Simulation summary

When RaVS3 (space group No. 36) is calculated with r2SCAN, the density is 5.10 g/cm³, the energy above competing phases is 0 meV/atom and the cohesive energy is 4.64 eV/atom.

When the (3-2-12) surface plane of Ti4Rh3 (space group No. 148) is calculated with r2SCAN, the surface energy is 1.92 J/m2.

When TiCu (space group No. 129) is calculated with PBEsol, the net moment is 0.00 μB/atom.

We ran PBEsol on LaZrIr (space group P4/nmm) and found that its net moment is 0.00 μB/atom.

We ran HSE06+D3 on GeAs2Se4 (space group No. 166) and found that its theoretical least direct gap is 0.71 eV, its density is 5.93 g/cm³ and its energy above competing phases is 56 meV/atom.

When Ge3As2O9 (space group No. 176) is calculated with r2SCAN, the energy of formation is -1.57 eV/atom.

When Zn2TaN3 (space group No. 36) is calculated with r2SCAN, the density is 7.78 g/cm³, the energy above competing phases is -107 meV/atom and the cohesive energy is 4.90 eV/atom.

We ran r2SCAN+U on gallium antimonate (space group No. 65) and found that its shear modulus is 110 GPa and its Young's modulus is 281 GPa.

We ran AMSET without the carriers' screening of phonons (r2SCAN's bands fitted to HSE06's, with spin-orbit coupling) on Cu2CdSiSe4 (space group I-42m) (temperature: 600, bands: hse06, carriers: electrons, doping: 19) and found that its mobility of electrons at 600 K by AMSET is 209 cm²/(V s), its mobility of electrons at 600 K by AMSET along the second-best axis is 205 cm²/(V s), its share of polar phonons in the pure crystal's scattering of electrons at 600 K is 94 %, its rate at which polar phonons scatter electrons in the pure crystal at 600 K is 48.7 per ps, its mobility with 10¹⁹ electrons per cm³ at 600 K by AMSET is 148 cm²/(V s) and its conductivity with 10¹⁹ electrons per cm³ at 600 K by AMSET is 237 S/cm.

We ran r2SCAN, of the electrons alone, at long wavelengths on HfSi2O6 (space group No. 15) and found that its birefringence is 0.045 and its refractive index is 1.701.

We ran r2SCAN on the (110) surface of Ti2AlGe3 (space group Amm2) and found that its surface energy is 1.41 J/m2.

We ran r2SCAN+rVV10 on NaCd2 (space group No. 191) and found that its ratio of the second-greatest to the greatest of the three principal plasma energies is 0.77, its share of sunlight that a flat surface absorbs is 24 %, its transmittance of daylight through a film 10 nm thick is 16 %, its plasmonic quality −ε1/ε2 at 633 nm is 0.31, its reflectance at 633 nm is 70 % and its contrast of the reflectance between polarisations at 633 nm is 9 points.

When the (111) surface plane of WRh (space group No. 51) is calculated with PBEsol, the work function is 4.86 eV.

We ran r2SCAN with the gap of HSE06, with independent particles on delta′-strontium metasilicate and found that its film's extinction coefficient k at 193 nm is 0.00 and its film's refractive index n at 193 nm is 1.86.

We ran a thermal average over PBEsol's bands (fitted to HSE06's, with spin-orbit coupling) on CdI2-type silicon(IV) sulfide and found that its holes' conductivity mass on HSE06's bands is 0.867 mₑ.

We ran Boltzmann equation in the hybrid HSE06 on Cu2SiTe2S (space group No. 36) (temperature: 300) and found that its mean lattice thermal conductivity at 300 K by the Boltzmann equation in HSE06 is 3.62 W/(m K), its lattice thermal conductivity in its worst direction at 300 K by the Boltzmann equation in HSE06 is 3.12 W/(m K), its ratio of the best direction's lattice thermal conductivity to the worst's at 300 K by the Boltzmann equation in HSE06 is 1.37, its mean width of the phonons, as a share of their frequency, at 300 K by the Boltzmann equation in HSE06 is 2.66 % and its share of the lattice thermal conductivity that is tunnelling between modes at 300 K by the Boltzmann equation in HSE06 is 2.29 %.